r²SCAN+rVV10 gives a Mo atom occupying a Zr lattice site (Mo_Zr) in MnFeZrSi2 in I-4m2, tetragonal (1 in 5) a density of states within about 0.4 eV of the Fermi level of 0.445 states/eV per atom, a spin polarisation near the Fermi level of 9.14 %, a net spin moment of the cell of 25.51 μB and a largest spin moment on one atom of 2.881 μB.

HSE gives Si substituting for Al in Ti2AlN in P63/mmc (25% Si) a density of states within about 0.4 eV of the Fermi level of 0.327 states/eV per atom.

optB88-vdW predicts that Hf4W2Al5Sn in P2/m, monoclinic (far pair) has a density of states within about 0.4 eV of the Fermi level of 0.630 states/eV per atom.

r²SCAN predicts that Au substituting for Rh in TiRh3 in Pm-3m (1 in 24) has a density of states within about 0.4 eV of the Fermi level of 0.795 states/eV per atom.

r²SCAN+SOC predicts that Y2Al3 in Cmcm, orthorhombic has a density of states within about 0.4 eV of the Fermi level of 0.613 states/eV per atom.

HSE gives Mn substituting for Cr (site 2 of 3) in Cr3WMo2C6 in P3m1 (16.7% Mn) a density of states within about 0.4 eV of the Fermi level of 0.208 states/eV per atom.

HSE predicts that Ca substituting for La (next to 4 Pd and 8 Si) in La2PdSi3 in Fmmm (1 in 8) has a density of states within about 0.4 eV of the Fermi level of 0.346 states/eV per atom.

LDA predicts that Ag substituting for Ir in NbRuIr2 in P4/mmm (1 in 16) has a density of states within about 0.4 eV of the Fermi level of 0.700 states/eV per atom.

rev-vdW-DF2 predicts that Sr2Pd2CuGe3 in Pm, monoclinic has a density of states within about 0.4 eV of the Fermi level of 0.542 states/eV per atom.

TM predicts that a neutral In-site vacancy (V_In) (next to 6 In, 1 Ni and 7 Rh) in Rh5NiIn6 in P2/m, monoclinic (24-atom cell) has a density of states within about 0.4 eV of the Fermi level of 0.414 states/eV per atom.

LDA gives Ca substituting for Mg (site 1 of 5) in Mg12PdIn3 in P4/mmm (8.33% Ca) a density of states within about 0.4 eV of the Fermi level of 0.429 states/eV per atom.

r²SCAN gives HfTi7Zn4N4 in Aem2, orthorhombic (far pair) a density of states within about 0.4 eV of the Fermi level of 0.471 states/eV per atom and an interaction energy of the pair (negative for attraction) of 0.000 eV.

LDA predicts that a Cu atom occupying a Rh lattice site (Cu_Rh) in Rh2Pd in I4/mmm, tetragonal (1 in 18) has a density of states within about 0.4 eV of the Fermi level of 1.607 states/eV per atom.

rev-vdW-DF2 gives Ca4LaY3Te7S in Cm, monoclinic (far pair) a density of states within about 0.4 eV of the Fermi level of 0.427 states/eV per atom.

GGA-PBEsol gives a Ni atom occupying a Pd lattice site (Ni_Pd) in Mg5Pd in P31m, trigonal (1 in 12) a density of states within about 0.4 eV of the Fermi level of 0.390 states/eV per atom.

GGA-PBEsol predicts that a neutral Zn-on-Ta antisite defect (Zn_Ta) in TaCu2Zn3 in P4/mmm, tetragonal (24-atom cell) has a density of states within about 0.4 eV of the Fermi level of 0.355 states/eV per atom.

GGA-PBEsol predicts that Chevrel-phase Mo6SnSe8 has a density of states within about 0.4 eV of the Fermi level of 0.487 states/eV per atom.

HISS gives a Sc atom occupying a Ti lattice site (Sc_Ti) in TiRu2Ni2Al3 in Cm, monoclinic (1 in 4) a density of states within about 0.4 eV of the Fermi level of 0.261 states/eV per atom.

r²SCAN predicts that Mn substituting for Sn (next to 2 Ge and 2 Sn) in Sn2Ge3 in C2 (1 in 12) has a density of states within about 0.4 eV of the Fermi level of 0.164 states/eV per atom, a spin polarisation near the Fermi level of 26.24 %, a net spin moment of the cell of 3.388 μB and a largest spin moment on one atom of 4.003 μB.

HSEsol gives a Zn atom occupying a Ga lattice site (Zn_Ga) in LaPd4Ga in Cmmm, orthorhombic (1 in 6) a density of states within about 0.4 eV of the Fermi level of 0.255 states/eV per atom.

r²SCAN+rVV10 predicts that neutral C at an interstitial site (C_i) in Rh4Ni in I4/mmm, tetragonal (25-atom cell) has a density of states within about 0.4 eV of the Fermi level of 1.292 states/eV per atom.

r²SCAN predicts that a neutral N-site vacancy (V_N) (next to 5 Ta) in Ta5MoN6 in P31m, trigonal (36-atom cell) has a density of states within about 0.4 eV of the Fermi level of 0.261 states/eV per atom.

r²SCAN gives a N atom occupying a C lattice site (N_C) (next to 6 Ti) in ZrTi3C2 in P-3m1, trigonal (1 in 12) a density of states within about 0.4 eV of the Fermi level of 0.773 states/eV per atom.

HSE predicts that Pd2AuAgSn4 in P2/m, monoclinic has a density of states within about 0.4 eV of the Fermi level of 0.300 states/eV per atom.